{"compound": "hydroxylated α-cristobalite SiO2(101) (single silanols, 4.9 OH/nm²)", "system": "C atom (in C6H15HfN2; bonded to 2 H, N and C) of the adsorbed product of the step O-Hf(NEtMe)3* → O-Hf(NEtMe)(NMeCHMe)* + HNEtMe (earlier: Hf(NEtMe)4 binds at O-H and loses NEtMe as HNEtMe), θ = 0.61 nm⁻²", "method": "r2SCAN+rVV10", "remark": "the product may have lower forms", "minimum C–H bond length [Å]": 1.09, "maximum bond distance r_max(C–H) [Å]": 1.10, "bond distance R(C–N) [Å]": 1.47, "d(C–C) [Å]": 1.52, "z coordinate relative to the highest non-hydrogen atom of the slab without adsorbate [Å]": 2.9}
{"compound": "bare (0001)-oriented ruthenium surface", "system": "C atom (bonded to 3 H and C) of intact adsorbed HexSH, θ = 0.99 nm⁻²", "method": "r2SCAN+rVV10", "remark": "at best metastable, as a reacted form is lower", "minimum C–H bond length [Å]": 1.09, "maximum bond distance r_max(C–H) [Å]": 1.10, "d(C–C) [Å]": 1.52, "z coordinate relative to the highest non-hydrogen atom of the slab without adsorbate [Å]": 3.6}
{"compound": "Mo(110), with half a layer of O in threefold hollows (2×1)", "system": "C atom (bonded to 3 H and N; one of 8 alike) of intact adsorbed Zr(NMe2)4, coverage 0.89 per nm²", "method": "r2SCAN+rVV10", "remark": "partly dissociated, with a bond stretched by over 18%", "minimum C–H bond length [Å]": 1.09, "maximum bond distance r_max(C–H) [Å]": 1.10, "bond distance R(C–N) [Å]": 1.48, "z coordinate relative to the highest non-hydrogen atom of the slab without adsorbate [Å]": 1.9}
{"compound": "hydroxylated monoclinic HfO2(-111), with 2.3 terminal OH and 2.3 bridging OH per nm²", "system": "C atom (in C2H7HfNO; bonded to 3 H and N; one of 2 alike) of the adsorbed product of the step (O)2Hf(NMe2)2* + H2O → (O)2Hf(NMe2)(OH)* + HNMe2 (earlier: Hf(NMe2)4 binds at O-H and loses NMe2 as HNMe2, then the grafted group loses NMe2 as HNMe2 to another O-H), coverage 0.76 per nm²", "method": "r2SCAN+rVV10", "remark": "the product may have lower forms", "minimum C–H bond length [Å]": 1.09, "maximum bond distance r_max(C–H) [Å]": 1.10, "bond distance R(C–N) [Å]": 1.47, "z coordinate relative to the highest non-hydrogen atom of the slab without adsorbate [Å]": 1.5}